Calculated properties

GaTi3N (P4/mbm) was studied in r²SCAN, where its volume-normalised absorption cross-section of a small spherical particle in water over 400–700 nm equals 14 μm²/μm³ and its volume-normalised absorption cross-section of a small spherical particle in water over 700–1350 nm equals 4.9 μm²/μm³. Within r²SCAN, HfZr2IrAu2Al3 (Amm2) is found to have a volume-normalised absorption cross-section of a small spherical particle in water over 400–700 nm of 14 μm²/μm³ and a volume-normalised absorption cross-section of a small spherical particle in water over 700–1350 nm of 5.2 μm²/μm³. Within r²SCAN, PtIr2Rh (P4mm) is found to have a volume-normalised absorption cross-section of a small spherical particle in water over 400–700 nm of 7.2 μm²/μm³ and a volume-normalised absorption cross-section of a small spherical particle in water over 700–1350 nm of 1.5 μm²/μm³. NiAsSe (Pca21) was studied in r²SCAN, where its volume-normalised absorption cross-section of a small spherical particle in water over 400–700 nm equals 10 μm²/μm³ and its volume-normalised absorption cross-section of a small spherical particle in water over 700–1350 nm equals 5.8 μm²/μm³. Within r²SCAN, Sn3Au8La3 (Immm) is found to have a volume-normalised absorption cross-section of a small spherical particle in water over 400–700 nm of 19 μm²/μm³ and a volume-normalised absorption cross-section of a small spherical particle in water over 700–1350 nm of 3.5 μm²/μm³. Within r²SCAN, RhNiScY (F-43m) is found to have a volume-normalised absorption cross-section of a small spherical particle in water over 400–700 nm of 21 μm²/μm³ and a volume-normalised absorption cross-section of a small spherical particle in water over 700–1350 nm of 8.1 μm²/μm³. Within r²SCAN, MgPd4Bi (C2/m) is found to have a volume-normalised absorption cross-section of a small spherical particle in water over 400–700 nm of 21 μm²/μm³ and a volume-normalised absorption cross-section of a small spherical particle in water over 700–1350 nm of 4.9 μm²/μm³. Zn2Ir3Ba (P6/mmm) was studied in r²SCAN, where its volume-normalised absorption cross-section of a small spherical particle in water over 400–700 nm equals 20 μm²/μm³ and its volume-normalised absorption cross-section of a small spherical particle in water over 700–1350 nm equals 3.3 μm²/μm³. Within r²SCAN, Nb3MoRu (Cmcm) is found to have a volume-normalised absorption cross-section of a small spherical particle in water over 400–700 nm of 8.3 μm²/μm³ and a volume-normalised absorption cross-section of a small spherical particle in water over 700–1350 nm of 3.0 μm²/μm³. Pd2PtBi (P4/mmm) was studied in r²SCAN, where its volume-normalised absorption cross-section of a small spherical particle in water over 400–700 nm equals 10 μm²/μm³ and its volume-normalised absorption cross-section of a small spherical particle in water over 700–1350 nm equals 4.0 μm²/μm³. Mg4SrGe2 (P42/mnm) was studied in r²SCAN, where its volume-normalised absorption cross-section of a small spherical particle in water over 400–700 nm equals 13 μm²/μm³ and its volume-normalised absorption cross-section of a small spherical particle in water over 700–1350 nm equals 4.1 μm²/μm³. Within r²SCAN, Pt2Ni3Sc4 (C2/m) is found to have a volume-normalised absorption cross-section of a small spherical particle in water over 400–700 nm of 17 μm²/μm³ and a volume-normalised absorption cross-section of a small spherical particle in water over 700–1350 nm of 6.9 μm²/μm³. Within r²SCAN, Sc2AuSi3 (Fmmm) is found to have a volume-normalised absorption cross-section of a small spherical particle in water over 400–700 nm of 13 μm²/μm³ and a volume-normalised absorption cross-section of a small spherical particle in water over 700–1350 nm of 5.1 μm²/μm³. Within r²SCAN, InZrCo2 (Fm-3m) is found to have a volume-normalised absorption cross-section of a small spherical particle in water over 400–700 nm of 10 μm²/μm³ and a volume-normalised absorption cross-section of a small spherical particle in water over 700–1350 nm of 5.6 μm²/μm³. Within r²SCAN, In6Ag2Ba (P4/mmm) is found to have a volume-normalised absorption cross-section of a small spherical particle in water over 400–700 nm of 9.1 μm²/μm³ and a volume-normalised absorption cross-section of a small spherical particle in water over 700–1350 nm of 2.4 μm²/μm³. Within r²SCAN, Mg3InGa7 (Cmcm) is found to have a volume-normalised absorption cross-section of a small spherical particle in water over 400–700 nm of 6.7 μm²/μm³ and a volume-normalised absorption cross-section of a small spherical particle in water over 700–1350 nm of 2.3 μm²/μm³. Within r²SCAN, InPd2Ho2 (P4/mbm) is found to have a volume-normalised absorption cross-section of a small spherical particle in water over 400–700 nm of 20 μm²/μm³ and a volume-normalised absorption cross-section of a small spherical particle in water over 700–1350 nm of 6.1 μm²/μm³. Within r²SCAN, GaIrHf2 (P21/m) is found to have a volume-normalised absorption cross-section of a small spherical particle in water over 400–700 nm of 14 μm²/μm³ and a volume-normalised absorption cross-section of a small spherical particle in water over 700–1350 nm of 4.9 μm²/μm³. Within r2SCAN+rVV10, Y5SbS5 (C2/m) is found to have a volume-normalised absorption cross-section of a small spherical particle in water over 400–700 nm of 7.1 μm²/μm³ and a volume-normalised absorption cross-section of a small spherical particle in water over 700–1350 nm of 26 μm²/μm³. Within r²SCAN, RhRu5 (Amm2) is found to have a volume-normalised absorption cross-section of a small spherical particle in water over 400–700 nm of 5.4 μm²/μm³ and a volume-normalised absorption cross-section of a small spherical particle in water over 700–1350 nm of 2.6 μm²/μm³. Within r²SCAN, Ni4Sr2GeP3 (P-4m2) is found to have a volume-normalised absorption cross-section of a small spherical particle in water over 400–700 nm of 28 μm²/μm³ and a volume-normalised absorption cross-section of a small spherical particle in water over 700–1350 nm of 8.0 μm²/μm³. Within r²SCAN, Zn4AuRh (Immm) is found to have a volume-normalised absorption cross-section of a small spherical particle in water over 400–700 nm of 17 μm²/μm³ and a volume-normalised absorption cross-section of a small spherical particle in water over 700–1350 nm of 5.1 μm²/μm³. Within r²SCAN, Ga3RuLa3Ge2 (P-62m) is found to have a volume-normalised absorption cross-section of a small spherical particle in water over 400–700 nm of 9.4 μm²/μm³ and a volume-normalised absorption cross-section of a small spherical particle in water over 700–1350 nm of 3.7 μm²/μm³. Within r²SCAN, Rh2AuIn4 (R-3m) is found to have a volume-normalised absorption cross-section of a small spherical particle in water over 400–700 nm of 20 μm²/μm³ and a volume-normalised absorption cross-section of a small spherical particle in water over 700–1350 nm of 5.4 μm²/μm³. CoHf6Si2 (P-62m) was studied in r²SCAN, where its volume-normalised absorption cross-section of a small spherical particle in water over 400–700 nm equals 14 μm²/μm³ and its volume-normalised absorption cross-section of a small spherical particle in water over 700–1350 nm equals 4.9 μm²/μm³. Ga3Mg6Ba2 (P-62m) was studied in r²SCAN, where its volume-normalised absorption cross-section of a small spherical particle in water over 400–700 nm equals 19 μm²/μm³ and its volume-normalised absorption cross-section of a small spherical particle in water over 700–1350 nm equals 6.9 μm²/μm³. Within r²SCAN, Zr3HfN (Cm) is found to have a volume-normalised absorption cross-section of a small spherical particle in water over 400–700 nm of 15 μm²/μm³ and a volume-normalised absorption cross-section of a small spherical particle in water over 700–1350 nm of 4.5 μm²/μm³. Within r²SCAN, Pd4AuGa (Cmmm) is found to have a volume-normalised absorption cross-section of a small spherical particle in water over 400–700 nm of 20 μm²/μm³ and a volume-normalised absorption cross-section of a small spherical particle in water over 700–1350 nm of 4.4 μm²/μm³. Within r²SCAN, Pt12ZrHf3 (P4/mmm) is found to have a volume-normalised absorption cross-section of a small spherical particle in water over 400–700 nm of 6.7 μm²/μm³ and a volume-normalised absorption cross-section of a small spherical particle in water over 700–1350 nm of 1.2 μm²/μm³. YAuGa (C2/m) was studied in r²SCAN, where its volume-normalised absorption cross-section of a small spherical particle in water over 400–700 nm equals 21 μm²/μm³ and its volume-normalised absorption cross-section of a small spherical particle in water over 700–1350 nm equals 5.5 μm²/μm³. Fe6RhPt (P4/mmm) was studied in r²SCAN, where its volume-normalised absorption cross-section of a small spherical particle in water over 400–700 nm equals 15 μm²/μm³ and its volume-normalised absorption cross-section of a small spherical particle in water over 700–1350 nm equals 5.0 μm²/μm³. Ga3PtCa2 (P63/mmc) was studied in r²SCAN, where its volume-normalised absorption cross-section of a small spherical particle in water over 400–700 nm equals 15 μm²/μm³ and its volume-normalised absorption cross-section of a small spherical particle in water over 700–1350 nm equals 4.4 μm²/μm³.